Task: estimate the transition-state theory on ωB97M-V//r2SCAN+rVV10 result for HfCl4 adsorbed on a full inhibitor layer of FC6H4NH2 (bound by FC6H4NH2 + OH* → C6H5NF* + H2O; 3.3 per nm²) on a-HfO2 with a surface OH coverage of 6.7 per nm² (1.19 nm² cell) (remark: not checked against measurements; it binds more strongly between the inhibitors; one patch of a glass that a learned potential made; rates may be too high at low temperature; with estimated vibrations).
Answer: Arrhenius E_a for molecular desorption at 250 °C 0.82 eV, decadic logarithm of the molecular desorption rate constant in s⁻¹ at 150 °C 8.4, decadic logarithm of the molecular desorption rate constant in s⁻¹ at 250 °C 10.3 and decadic logarithm of the molecular desorption rate constant in s⁻¹ at 350 °C 11.6

Q: What does r2SCAN+rVV10 give for the reaction MoCl5 → MoCl4* + Cl* at a full inhibitor layer of phenol (bound by phenol → C6H5O* + ½ H2; 2.7 per nm²), less one molecule per cell, on bare W(110) (1.48 nm² cell)?
A: The d_TS(Mo–Cl), reacting atoms is 2.93 angstrom, the d_TS(Mo–W), reacting atoms is 3.21 angstrom and the d_TS(Cl–W), reacting atoms is 2.40 angstrom.

Task: estimate the r2SCAN+rVV10 result for the reaction Ru(chd)(CO)3 → Ru(chd)(CO)2* + CO* (Ru(chd)(CO)3 = tricarbonyl(1,3-cyclohexadiene)ruthenium) at a full inhibitor layer of trimethoxy(propyl)silane (bound by Si(nPr)(OMe)3 → SiC5H13O2* + CH3O*; 1.7 per nm²), less one molecule per cell, on bare TiN(100) (1.78 nm² cell) (remark: not checked against measurements).
Answer: E_TS − E(separated reactants) -0.36 eV, reaction barrier from the adsorbed state 0.70 eV, increase in TS energy caused by the inhibitor, relative to the uninhibited surface, each at its best site 0.56 eV and reaction energy with the products still adsorbed, referenced to the separated reactants -0.81 eV

Task: estimate the transition-state theory on r2SCAN+rVV10 result for the reaction C2H3O2* + N2H4 → AcOH + NHNH2* at a full inhibitor layer of acetic acid (bound by AcOH + OH* → C2H3O2* + H2O; 0.7 per nm²) on methylated a-SiO2 (SiOCH model) with 2.8 Si-CH3 and 1.4 OH per nm² (1.45 nm² cell, gas at 10 Pa) (remark: this method missed its lab check on layers' densities and losses; a higher saddle may lie on the way; one patch of a glass that a learned potential made; the slab may have a lower form).
Answer: log10 of the net rate per site in s⁻¹ at 150 °C, ignoring competing reactions -2.8, log10 of the net rate per site in s⁻¹ at 250 °C, ignoring competing reactions -2.3, log10 of the net rate per site in s⁻¹ at 350 °C, ignoring competing reactions -2.0 and log10 of the net rate per site in s⁻¹ at 450 °C, ignoring competing reactions -1.7

Q: What does transition-state theory on rev-vdW-DF2//r2SCAN+rVV10 give for tris(tert-butoxy)(hydroxy)silane adsorbed on a full inhibitor layer of aniline (bound by aniline → C6H6N* + ½ H2; 1.9 per nm²), less one molecule per cell, on Ru (0001), bare (1.57 nm² cell, gas at 10 Pa) (remark: not checked against measurements; with estimated vibrations)?
A: The common logarithm of the fraction of sites occupied by the intact molecule at equilibrium at 250 °C, disregarding reactions is 0.0.